{"compound": "wurtzite GaN", "space_group": "P63mc", "system": "B on Ga's site next to interstitial N, charge 0, Cs symmetry, local vibrational mode: the 2nd highest of 10, shared by the defect's N and B", "method": "r2SCAN", "KE(defect B)/KE(mode)": 0.59, "KE(defect N)/KE(mode)": 0.17, "modal KE fraction (N neighbor, 1.36 Å from defect N)": 0.17, "fractional contribution to the kinetic energy of the mode from one nitrogen atom located 1.66 Å from the defect boron": 0.03, "angle between the c axis and the displacement of the defect B atom [°]": 88}
{"compound": "CdTe (cadmium telluride)", "system": "complex formed by the hydrogen interstitial and the hydrogen interstitial (H_{i}–H_{i}), charge 0, D2d symmetry, local vibrational mode: the 2nd highest of 5, mainly a rattling of the whole H2 molecule, 2-fold degenerate", "method": "r2SCAN", "fraction of the mode's kinetic energy on one of the two H atoms of the defect": 0.50, "modal KE fraction on the other defect H": 0.49}
{"compound": "2H-WSe2", "space_group": "P63/mmc", "system": "O on Se's site next to P on Se's site, 2H polytype, at the measured lattice, charge 0, C1 symmetry, local vibrational mode: the 3rd highest of 7", "method": "r2SCAN", "KE(defect O)/KE(mode)": 0.96, "mode KE fraction on one W (2.07 Å from defect O)": 0.02, "angle between the c axis and the displacement of the defect O atom [°]": 87}
{"compound": "zinc-blende GaAs", "space_group": "F-43m", "system": "B on Ga's site next to Mg on Ga's site, charge -1, Cs symmetry, local vibrational mode: the highest of 6", "method": "r2SCAN", "KE(defect B)/KE(mode)": 0.94, "fractional contribution to the kinetic energy of the mode from one arsenic atom located 2.14 Å from the defect boron": 0.04, "angle between ⟨110⟩ and the displacement of the defect B atom [°]": 9}